formula & symmetry & method & calculated minimum direct band gap (G0W0+SOC) [eV] & calculated direct QP gap minus fundamental QP gap (G_0W_0, SOC included) [eV] \\
\hline
cadmium iodate & P2$_{1}$ & G₀W₀@r2SCAN (with r2SCAN's spin-orbit coupling added) & 5.54 & 0.03 \\
Mg2SiTe4 & I-4 & G₀W₀@r2SCAN (with r2SCAN's spin-orbit coupling added) & 2.68 & 0.22 \\
LiInBr4 & I-4 & G₀W₀@r2SCAN (with r2SCAN's spin-orbit coupling added) & 5.32 & 0.00 \\
2H-LiNbS$_{2}$ & - & G₀W₀@r2SCAN (with r2SCAN's spin-orbit coupling added) & 1.94 & 0.79 \\
Ca$_{2}$AsI & R-3m & G₀W₀@r2SCAN (with r2SCAN's spin-orbit coupling added) & 3.28 & 0.40 \\
Sr$_{2}$H$_{3}$I & P-3m1 & G₀W₀@r2SCAN (with r2SCAN's spin-orbit coupling added) & 4.59 & 0.50 \\
anti-K2NiF4-type Ba$_{4}$Sb$_{2}$O & - & G₀W₀@r2SCAN (with r2SCAN's spin-orbit coupling added) & 1.33 & 0.00 \\
HgSiSe3 & P42/mnm & G₀W₀@r2SCAN (with r2SCAN's spin-orbit coupling added) & 2.60 & 0.09 \\
AgScS$_{2}$ & C222$_{1}$ & G₀W₀@r2SCAN (with r2SCAN's spin-orbit coupling added) & 2.55 & 0.33 \\
KGa$_{3}$ & I-4m2 & G₀W₀@r2SCAN (with r2SCAN's spin-orbit coupling added) & 0.72 & 0.12 \\
ordered BaSe$_{1.5}$S$_{0.5}$ & Fmm2 & G₀W₀@r2SCAN (with r2SCAN's spin-orbit coupling added) & 3.04 & 0.61 \\
Tl$_{3}$NbS$_{4}$ & I-43m & G₀W₀@r2SCAN (with r2SCAN's spin-orbit coupling added) & 3.20 & 0.17 \\